First-principles data

formula, system, functional, remark, dissociation energy at 0 K [eV]
bond cleavage in gaseous SiFBr⁻ yielding SiF⁻ and a neutral Br atom, -, ωB97M-V//ωB97X-D3(BJ), not checked against measurements, 4.02
gas-phase fragmentation of precursor ion [C2H5Br]⁺ to rearranged product ion [CH2BrCH2]⁺ by neutral loss of H, parent molecule: bromoethane, ωB97M-V//ωB97X-D3(BJ), not checked against measurements, 1.68
reaction TeBr2⁺(g) → TeBr⁺(g) + Br(g), -, ωB97M-V//ωB97X-D3(BJ), not checked against measurements, 2.07
loss of Br⁻ from gaseous IBr⁻ leaving a neutral I atom, -, ωB97M-V//ωB97X-D3(BJ), not checked against measurements, 0.95
reaction CrOCl⁺(g) → CrCl⁺(g) + O(g), -, ωB97M-V//ωB97X-D3(BJ), "not checked against measurements; unsure, as CCSD(T) disagrees; a ground state's spin is unsure", 3.55
gas-phase dissociation GaCl2(NEt2)⁻ → GaCl(NEt2)⁻ + Cl, -, ωB97M-V//ωB97X-D3(BJ), not checked against measurements, 3.13
the gas-phase dissociation InF3(OMe2)⁻ (in loosely held pieces) → InF3⁻ + Me2O, -, ωB97M-V//ωB97X-D3(BJ), not checked against measurements, 0.30
gas-phase dissociation ZrF4(NHMe2)⁻ → ZrF4⁻ + HNMe2, -, ωB97M-V//ωB97X-D3(BJ), not checked against measurements; the ion is at best metastable; a dipole-bound anion wouldn't show in this basis, 0.46
the gas-phase dissociation GeMeCl3⁺ → GeCl3 + CH3⁺, -, ωB97M-V//ωB97X-D3(BJ), not checked against measurements, 2.36
gas-phase dissociation RhCp(C2Me2)⁻ → Rh(C2Me2) + Cp⁻, C2Me2: 2-butyne, ωB97M-V//ωB97X-D3(BJ), not checked against measurements, 2.62
the gas-phase dissociation Te(vinyl)2⁺ → Te(vinyl)⁺ + C2H3, -, ωB97M-V//ωB97X-D3(BJ), not checked against measurements, 3.23
reaction BOCl⁺(g) → BCl(g) + O⁺(g), -, ωB97M-V//ωB97X-D3(BJ), "not checked against measurements; unsure, as CCSD(T) disagrees", 9.65